DFT results

[r2SCAN] BaPtBi (0001) surface in P-6m2: work function φ = 1.8 eV
[PBEsol] Re3B4 (20-21) surface in P6_3/mmc: γ_surf = 3.7 J/m²
[r2SCAN] V3Rh2B4 in Immm: crystallographic density Dx = 7.61 g/cm³, formation energy with respect to competing phases = 70 meV atom⁻¹, cohesive energy per atom = 6.18 eV/atom, DOS(EF) = 0.63 per eV per atom
[G0W0 with spin-orbit coupling] MgCdSi2As4 in I-4: calculated electronic band gap = 2.0 eV